We ran DSH on ordered AlTa0.5Nb0.5O4 (C2, no. 5) and found that its calculated widest gap near the Fermi level is 5.182 eV and its calculated gap between filled and empty levels is 5.182 eV.
We ran DFT (LDA) on a phosphorus dopant on a carbon site (next to 3 Ge and 1 Si) in CGe3Si (Cm, no. 8) (on 1 of 6 sublattice sites) (remark: doubtful: it includes the strain energy of another functional's geometry) and found that its substitution energy is -1.41 eV.
When a (001)-oriented surface of potassium tetraiodoaurate (KAuI4) (P21/c, no. 14) (thickness t = 13.5 Å) is calculated with DFT-PBEsol, the electron affinity is 4.89 eV.
We ran WC on CuNiRhTa (I-4m2, no. 119) (remark: doubtful: it includes the strain energy of another functional's geometry) and found that its formation energy is -0.36 eV/atom.
We ran DFT (r2SCAN) on Si substituting for Al in Ti3Co4Al (P4/mmm) (1 in 4) and found that its lattice constant a is 4.167 Å, its lattice constant c is 5.887 Å, its mean distance from the doped site to its 8 nearest neighbours is 2.517 Å and its change in volume per atom is -0.607 %.
We ran DFT (r2SCAN) on Sc5RhAu4 (P4/mmm) and found that its lattice constant a is 3.331 Å and its lattice constant c is 16.96 Å.
We ran r2SCAN+rVV10 on ordered Sn0.5Ge0.5S0.5Se0.5 (Pm, no. 6) and found that its calculated widest gap near the Fermi level is 0.859 eV and its calculated gap between filled and empty levels is 0.859 eV.
We ran HISS on a neutral vacancy on the titanium sublattice (next to 8 Ti and 4 Zn) in CuTi6Zn (P4/mmm, no. 123) (cell size N_atoms = 32) and found that its density of states within about 0.4 eV of the Fermi level is 0.906 states/eV per atom.